r²SCAN predicts that Fe diffusion via vacancies in IrAl (Pm-3m) (on the Ir sublattice, in a pair with one Ir vacancy) (remark: not checked against measurements; the ideal crystal is unstable in this method; an upper bound; activation energies built on it missed their lab check) has a barrier to long-range 3D migration of 4.88 eV and a highest transition-state energy among the impurity hops, referenced to the ground-state impurity–vacancy complex of 2.98 eV.
rev-vdW-DF2 predicts that CHC adsorbed on Mo/Si-terminated tetragonal MoSi2(110) (remark: this method missed its lab check) has a formation energy (reference species: CH<sub>4</sub>(g), H<sub>2</sub>(g)) of 2.66 eV.
HSE06 on r²SCAN geometries predicts that an In atom (bonded to 6 O; to 5 O without the defect; 2.80 Å from the defect) at interstitial H (charge -1; as a hydroxyl; nearest metals In at 2.4 Å, In at 2.7 Å, In at 2.8 Å, Ga at 2.9 Å and In at 3.4 Å) in amorphous oxide with a metal composition of In:Ga:Zn = 10:1:1 (remark: such values missed their lab check, which had only other elements; a learned potential made the glass; the structure isn't a minimum in HSE06; it may ionize in a larger cell; metals trap two of the electrons, and in HSE06 such forms are almost never as stable as charge +1; includes a lasting rearrangement of the glass) has a C_Q (e²qQ/h) of ¹¹⁵In of 479 MHz.
r²SCAN+rVV10 predicts that the band of the C-H stretch of CH3 bonded to C (the higher in wavenumber of 2 such; one mode per cell) at the reacting site after the step Pt(MeCp)Me3 → Pt(MeCp)Me2* + Me* on bare (111)-oriented Ir (computational cell 1.0 nm² in area) (remark: not checked against measurements; other bonds also changed, which the equation doesn't show; the product may have lower forms) has an infrared band strength per cell for out-of-plane polarisation of 4.0 km/mol.
HSE06 gives interstitial H near the interface of monoclinic ZrO2(001) on amorphous SiO2 (6.8 Å into the amorphous SiO2 from interface 2, bonded to 1 O at charge +1, bonded to 1 Si at charge -1) (remark: one site in one model; a metastable level; this method missed its lab check) a CTL (0/-1) relative to the m-ZrO<sub>2</sub> VBM of 3.69 eV, a thermodynamic transition level (0/-1) below the monoclinic ZrO<sub>2</sub> CBM of 1.51 eV, an E(0/-1) − E<sub>V</sub>, with E<sub>V</sub> of amorphous SiO<sub>2</sub> of 4.30 eV and a separation between the amorphous SiO<sub>2</sub> conduction-band edge and the 0/-1 trap level, E<sub>C</sub> − E<sub>t</sub> of 3.17 eV.
r²SCAN gives an O atom (bonded to 3 In; to 3 In and 1 Ga without the defect; 1.91 Å from the defect) at an O vacancy holding one H (charge +1; as H on metal; the missing O was bonded to 2 In and 2 Ga; nearest metals In at 1.9 Å, Ga at 2.0 Å, In at 2.1 Å, Ga at 2.9 Å and Ga at 3.6 Å) in amorphous indium gallium oxide with an atomic In:Ga ratio of 2:1 (remark: such values missed their lab check; a learned potential made the glass; includes a lasting rearrangement of the glass; the sign means little, as η is near 1) an electric quadrupole coupling constant C_Q of the O-17 nucleus of 4.30 MHz and a quadrupolar asymmetry of 0.95.
r²SCAN + transition-state theory with a kT/h prefactor predicts that a threefold-coordinated Ga atom with one dangling bond and three As neighbours, near the interface between Al<sub>2</sub>O<sub>3</sub> and In<sub>0.5</sub>Ga<sub>0.5</sub>As(110) (0.8 Å into the In0.5Ga0.5As from interface 2, the lower (110) face of In0.5Ga0.5As against Al2O3, total charge +1, reaction: Ga-H + H in a bond of the channel → bare Ga + H2) (remark: one path at one site in one model; the bonds that change differ from those named; not checked against measurements) has a log10(k<sub>forward</sub> [s⁻¹]), ZPE included, at 125 °C of 3.5, a log10(k<sub>forward</sub> [s⁻¹]), ZPE included, at 400 °C of 7.6, a common logarithm of the zero-point-corrected back-reaction rate in s⁻¹ at 125 °C of -0.2 and a common logarithm of the zero-point-corrected back-reaction rate in s⁻¹ at 400 °C of 5.4.
r²SCAN+rVV10 predicts that a Cl atom (bonded to Zr; accepting an H bond from N; one of 2 alike) of intact adsorbed ZrCl4 on β-Si3N4(10-10) with 4.5 NH2 and 4.5 NH per nm² (coverage 0.76 per nm²) has a Cl–Zr bond length of 2.46 Å, a H···A contact length of the accepted hydrogen bond (D = N) of 2.39 Å and a height above the topmost non-hydrogen atom of the adsorbate-free surface of 0.8 Å.
HSE06 predicts that V_Si near the Si<sub>2</sub>N<sub>2</sub>O/Si(001) interface (0.9 Å into the Si from interface 1, at a site bonded to 2 N + 2 Si, Fermi level at the VBM of Si, against Si) (remark: one site in one model; a nearby site is lower; a lower state of another sort isn't counted; includes a wider rearrangement of the stack; the carrier is trapped on other atoms nearby; its rebonding leaves an atom further out short of a bond; not checked against measurements) has an E^f (q = +1) of 3.87 eV, an E^f (q = 0) of 4.29 eV and an E^f (q = -1) of 5.25 eV.
r²SCAN+rVV10 gives acetylacetone (enol) adsorbed on bare tetragonal SrTiO3(001), TiO2-ended (undissociated, 0.83 molecules/nm²) (remark: the real surface's reconstruction is left out; at best metastable, as a reacted form is lower in r2SCAN+rVV10) a distortion energy of the surface on adsorption of 1.68 eV, an adsorbate deformation energy of 2.18 eV, an interaction term of the adsorption energy, with adsorbate and surface in their deformed geometries of -5.41 eV and a nonlocal vdW term of the adsorption energy of -0.53 eV.
r²SCAN+rVV10 predicts that one He atom in a-As<sub>2</sub>Se<sub>3</sub> (at the transition state in the bottleneck of one simulation cell, centered 2.08 Å from the nearest atom of the unperturbed glass, shortest contact He···Se 2.61 Å) (remark: a learned potential made the glass; a lower path may be missing) has a highest harmonic vibrational wavenumber of the guest in the rigid glass of 390 cm^-1 and a 2nd highest harmonic normal-mode frequency of the gas species with the glass network fixed of 320 cm^-1.
r²SCAN on HSE06 geometries predicts that Ir incorporated on the Ga sublattice in zinc-blende GaAs (F-43m) (charge +1, spin 1/2, about C3v symmetry, nucleus: As with 1 Ir at 2.40 Å and 3 Ga at 2.48 Å, 2.4 Å from the atom with the most spin) (remark: sensitive to the k-mesh) has an integrated spin magnetization in the atom's Voronoi volume of 0.154 electrons.